Computed values

r2SCANh run on Pt35SnS36 [Pmm2] finished: decomposition energy ΔEd (compound minus competing phases) = 15 meV/atom
DFT-r2SCAN run on Tl23Hg(P2O7)6 [P1] finished: total magnetic moment per atom = 0.0 Bohr magnetons per atom
DFT-r2SCAN run on Ni14IrZn5N4 [P4/m] (remark: the magnetic order is undecided) finished: total magnetic moment per atom = 0.1 Bohr magnetons per atom
DFT-r2SCAN run on Ba2GaHfO5F [I4mm] finished: density = 7.48 g/cc, decomposition energy ΔEd (compound minus competing phases) = 81 meV/atom, cohesive energy Ec = 6.07 eV atom⁻¹
DFT-r2SCAN run on LiAlSi2C3 [Cmc21] finished: rigidity modulus = 165 GPa, modulus of elasticity = 381 GPa
DFT-r2SCAN run on Zn7Ga2 [P-31m] finished: total magnetic moment per atom = 0.0 Bohr magnetons per atom
DFT-r2SCAN run on LaAlBr6 [P-1] finished: decomposition energy ΔEd (compound minus competing phases) = 15 meV/atom
DFT-r2SCAN run on Co3NiSi4 [R3], (10-11) slab, no spin finished: E_surf = 1.7 J m⁻²
DFT-r2SCAN run on Ti3S4 [C2/m] finished: formation enthalpy = -1.6 eV atom⁻¹
DFT-HSE06 run on barium hexafluoroiridate(IV) (BaIrF6) [R-3] finished: calculated energy band gap = 2.1 eV
DFT-HSE06 run on YBi2O4Cl [P4/mmm] finished: formation enthalpy = -2.1 eV atom⁻¹
DFT-HSE06 run on Föppl-structure lithium peroxide finished: formation enthalpy = -1.4 eV atom⁻¹ [experiment: formation enthalpy = -632.62 kJ/mol (hexagonal, 298 K)]
r2SCAN+rVV10 run on LiNdS2 [R-3m], (10-17) slab finished: E_surf = 0.6 J m⁻²
DFT-HSE06 run on Sr12Ga14O33 [I-4] finished: calculated min. direct gap = 2.47 eV, density = 4.22 g/cc, decomposition energy ΔEd (compound minus competing phases) = 24 meV/atom
HSE06, as a correction to r2SCAN run on Cs2Rb6K6Si4Te3F24 [R-3m], (0001) slab finished: ionisation energy (IE) of the most stable crystal face calculated with HSE06 = 2.99 eV, EA (HSE06) = -0.01 eV
r2SCAN+U run on Ni2Pt5O12 [P2/m] finished: volume = 12 Å³/atom